First-principles data

We ran HSE06 on r²SCAN geometries on an In atom (with a share of the trapped electrons; neighbours O at 2.13, 2.15 and 2.24 Å; nearest metal Zn at 3.20 Å; 1.56 Å from the defect) at an O vacancy (charge 0; the missing O was bonded to 3 In; nearest metals In at 1.6 Å, In at 2.0 Å, In at 2.4 Å, Zn at 3.1 Å and In at 3.5 Å) in amorphous In-Zn mixed oxide with a molar In-to-Zn ratio of 2:1 (remark: such values missed their lab check, which had only other elements; a learned potential made the glass) and found that its ¹¹⁵In NQCC (C_Q) is 319 MHz and its electric-field-gradient (EFG) asymmetry η is 0.38.

We ran LAK on r²SCAN geometries on an In atom (bonded to 6 O; 3.88 Å from the defect) at an O vacancy with two H 3.6 and 3.9 Å away (charge +2; as one H on metal and a hydroxyl; the missing O was bonded to 1 In and 3 Zn; the metals nearest to the vacant site are Zn at 1.7 Å, Zn at 2.2 Å, Zn at 2.2 Å, In at 2.5 Å and Zn at 3.0 Å) in amorphous 2:1:3 indium-gallium-zinc oxide (remark: such values missed their lab check, which had only other elements; a learned potential made the glass) and found that its ¹¹⁵In NQCC (C_Q) is 292 MHz.

We ran r²SCAN on an In atom (bonded to 6 O; 3.97 Å from the defect) at interstitial H (charge +1; as a hydroxyl; nearest metals In at 2.7 Å, In at 2.7 Å, In at 2.7 Å, In at 3.2 Å and In at 3.2 Å) in amorphous In-Ga-Zn oxide (In:Ga:Zn = 10:1:1) (remark: such values missed their lab check, which had only other elements; a learned potential made the glass; the structure isn't a minimum in HSE06) and found that its ¹¹⁵In NQCC (C_Q) is 218 MHz and its electric-field-gradient (EFG) asymmetry η is 0.85.

When an In atom (neighbours O at 2.10, 2.11, 2.14 and 2.20 Å; H at 1.83 Å; nearest metal In at 3.18 Å; 1.83 Å from the defect) at an O vacancy holding one H (charge +1; as H on metal; the missing O was bonded to 3 In and 1 Zn; nearest metals In at 2.1 Å, In at 2.2 Å, Zn at 2.2 Å, In at 2.4 Å and Ga at 2.9 Å) in amorphous In-Ga-Zn oxide (In:Ga:Zn = 3:1:1) is calculated with r²SCAN (remark: such values missed their lab check, which had only other elements; a learned potential made the glass; the sign means little, as η is near 1), the ¹¹⁵In NQCC (C_Q) is 192 MHz and the electric-field-gradient (EFG) asymmetry η is 0.95.

When an In atom (bonded to 6 O; 3.44 Å from the defect) at an O vacancy with one H 2.8 Å away (charge -1; as H on metal; the missing O was bonded to 4 In; the metals nearest to the vacant site are In at 1.8 Å, In at 2.1 Å, In at 2.1 Å, In at 2.6 Å and In at 3.7 Å) in In2O3 in the amorphous phase is calculated with r²SCAN (remark: such values missed their lab check, which had only other elements; a learned potential made the glass; it may ionize in a larger cell; metals trap two of the electrons, and in HSE06 such forms are almost never as stable as charge +1), the ¹¹⁵In NQCC (C_Q) is 182 MHz and the electric-field-gradient (EFG) asymmetry η is 0.40.

We ran HSE06 on r²SCAN geometries on an In atom (bonded to 6 O; 3.71 Å from the defect) at interstitial H (charge -1; as H on metal; nearest metals Zn at 1.7 Å, In at 1.9 Å, In at 2.7 Å, In at 3.3 Å and Ga at 3.3 Å) in amorphous 5:1:3 indium-gallium-zinc oxide (remark: such values missed their lab check, which had only other elements; a learned potential made the glass; usually not the lowest form at this charge) and found that its ¹¹⁵In NQCC (C_Q) is 62 MHz.

When an In atom (bonded to 6 O at 2.11 to 2.39 Å) in amorphous In-Ga mixed oxide with a molar In-to-Ga ratio of 2:1 (defect-free, quenched sample 8) is calculated with r²SCAN (remark: such values missed their lab check, which had only other elements; a learned potential made the glass), the ¹¹⁵In NQCC (C_Q) is -214 MHz and the electric-field-gradient (EFG) asymmetry η is 0.23.

We ran LAK on r²SCAN geometries on an In atom (with a share of the trapped electrons; neighbours O at 2.10, 2.10, 2.29, 2.42 and 2.51 Å; nearest metal In at 2.88 Å; 3.04 Å from the defect) at interstitial H (charge -1; as a hydroxyl; nearest metals Ga at 2.5 Å, In at 2.6 Å, In at 2.7 Å, In at 3.0 Å and In at 3.2 Å) in amorphous In-Ga-Zn oxide (In:Ga:Zn = 2:3:1) (remark: such values missed their lab check, which had only other elements; a learned potential made the glass; it may ionize in a larger cell; metals trap two of the electrons, and in HSE06 such forms are almost never as stable as charge +1; the sign means little, as η is near 1) and found that its ¹¹⁵In NQCC (C_Q) is 260 MHz and its electric-field-gradient (EFG) asymmetry η is 0.91.

When an In atom (bonded to 6 O; 3.77 Å from the defect) at an O vacancy holding one H (charge -1; as H on metal; the missing O was bonded to 3 In and 1 Ga; nearest metals In at 2.2 Å, In at 2.6 Å, Ga at 2.7 Å, In at 2.8 Å and In at 3.3 Å) in amorphous 5:1:6 indium-gallium-zinc oxide is calculated with HSE06 on r²SCAN geometries (remark: such values missed their lab check, which had only other elements; a learned potential made the glass; it may ionize in a larger cell; metals trap two of the electrons, and in HSE06 such forms are almost never as stable as charge +1), the ¹¹⁵In NQCC (C_Q) is 215 MHz.

When an In atom (with a share of the trapped electrons; neighbours O at 2.09, 2.15, 2.16 and 2.27 Å; nearest metal In at 2.87 Å; 1.8 Å from the defect) at an O vacancy (charge 0; the missing O was bonded to 3 In and 1 Ga; nearest metals In at 1.8 Å, In at 2.0 Å, Ga at 2.1 Å, In at 2.7 Å and Ga at 3.7 Å) in amorphous In-Ga mixed oxide with a molar In-to-Ga ratio of 3:1 is calculated with HSE06 on r²SCAN geometries (remark: such values missed their lab check, which had only other elements; a learned potential made the glass; it may ionize in a larger cell), the ¹¹⁵In NQCC (C_Q) is 169 MHz and the electric-field-gradient (EFG) asymmetry η is 0.78.

When an In atom (with a share of the trapped electrons; neighbours O at 2.04, 2.09 and 2.11 Å; nearest metal In at 2.88 Å; 1.65 Å from the defect) at an O vacancy (charge 0; the missing O was bonded to 3 In; nearest metals In at 1.6 Å, In at 1.7 Å, In at 2.0 Å and In at 3.8 Å) in amorphous In-Zn mixed oxide with a molar In-to-Zn ratio of 5:1 is calculated with HSE06 on r²SCAN geometries (remark: such values missed their lab check, which had only other elements; a learned potential made the glass), the ¹¹⁵In NQCC (C_Q) is -154 MHz and the electric-field-gradient (EFG) asymmetry η is 0.20.

When an In atom (bonded to 6 O; 3.87 Å from the defect) at interstitial H (charge -1; as a hydroxyl; nearest metals Ga at 2.4 Å, In at 2.8 Å, In at 3.0 Å, In at 3.2 Å and Ga at 3.2 Å) in amorphous In-Ga-Zn oxide (In:Ga:Zn = 3:2:1) is calculated with LAK on r²SCAN geometries (remark: such values missed their lab check, which had only other elements; a learned potential made the glass; it may ionize in a larger cell; metals trap two of the electrons, and in HSE06 such forms are almost never as stable as charge +1; includes a lasting rearrangement of the glass), the ¹¹⁵In NQCC (C_Q) is 186 MHz.

When an In atom (bonded to 6 O; 3.09 Å from the defect) at interstitial H (charge +1; as a hydroxyl; nearest metals In at 2.6 Å, In at 2.7 Å, In at 2.7 Å, In at 2.8 Å and In at 2.9 Å) in amorphous In-Zn mixed oxide with a molar In-to-Zn ratio of 1:1 is calculated with HSE06 on r²SCAN geometries (remark: such values missed their lab check, which had only other elements; a learned potential made the glass), the ¹¹⁵In NQCC (C_Q) is 158 MHz.

When an In atom (bonded to 5 O; 3.39 Å from the defect) at an O vacancy holding one H (charge +1; as H on metal; the missing O was bonded to 2 In and 2 Ga; nearest metals Ga at 2.1 Å, In at 2.2 Å, Ga at 2.4 Å, In at 2.9 Å and In at 3.4 Å) in amorphous In-Ga mixed oxide with a molar In-to-Ga ratio of 1:1 is calculated with LAK on r²SCAN geometries (remark: such values missed their lab check, which had only other elements; a learned potential made the glass; the structure isn't a minimum in HSE06), the ¹¹⁵In NQCC (C_Q) is -121 MHz.

When an In atom (bonded to 6 O at 2.07 to 2.27 Å) in amorphous 4:1:1 indium-gallium-zinc oxide (defect-free, quenched sample 7) is calculated with HSE06 on r²SCAN geometries (remark: such values missed their lab check, which had only other elements; a learned potential made the glass), the ¹¹⁵In NQCC (C_Q) is -238 MHz.

We ran r²SCAN on an In atom (bonded to 4 O and 1 H; to 5 O without the defect; 2.12 Å from the defect) at an O vacancy holding one H (charge +1; as H on metal; the missing O was bonded to 2 In and 2 Ga; nearest metals Ga at 1.9 Å, In at 2.1 Å, In at 2.3 Å, Ga at 2.5 Å and Ga at 3.7 Å) in amorphous In-Ga mixed oxide with a molar In-to-Ga ratio of 1:2 (remark: such values missed their lab check, which had only other elements; a learned potential made the glass; the structure isn't a minimum in HSE06) and found that its ¹¹⁵In NQCC (C_Q) is 280 MHz and its electric-field-gradient (EFG) asymmetry η is 0.25.

When an In atom (bonded to 5 O at 2.04 to 2.18 Å) in amorphous 1:4:1 indium-gallium-zinc oxide (defect-free, quenched sample 7) is calculated with HSE06 on r²SCAN geometries (remark: such values missed their lab check, which had only other elements; a learned potential made the glass), the ¹¹⁵In NQCC (C_Q) is 87 MHz.

We ran HSE06 on r²SCAN geometries on an In atom (bonded to 6 O; 3.41 Å from the defect) at interstitial H (charge +1; as a hydroxyl; nearest metals Zn at 2.2 Å, Zn at 2.5 Å, In at 2.6 Å, In at 2.6 Å and In at 2.8 Å) in amorphous In-Zn oxide (In:Zn = 1:2) (remark: such values missed their lab check, which had only other elements; a learned potential made the glass; the sign means little, as η is near 1) and found that its ¹¹⁵In NQCC (C_Q) is 140 MHz.

We ran HSE06 on r²SCAN geometries on an In atom (bonded to 6 O at 2.07 to 2.30 Å) in melt-quenched amorphous InGaZnO4 (quench rate 3 K/ps) (defect-free, quenched sample 6) (remark: such values missed their lab check, which had only other elements; a learned potential made the glass) and found that its ¹¹⁵In NQCC (C_Q) is 250 MHz.